Simulation summary

When MgZn3Se2TeS (Cm) is calculated with B1WC, the energy of mixing from MgZn3Se2Te2 and MgZn3Se2S2 in the Cmm2 structure is 15.44 meV/atom.